According to optB86b-vdW on r²SCAN geometries, Ga migration by the vacancy mechanism in OsAl (Pm-3m) (on Al's site, paired with a vacancy of Al) (remark: not checked against measurements; in the lowest pair an atom of Os has filled the Al vacancy and left its own site empty) has a solute-vacancy binding energy (positive if they attract) of 0.19 eV.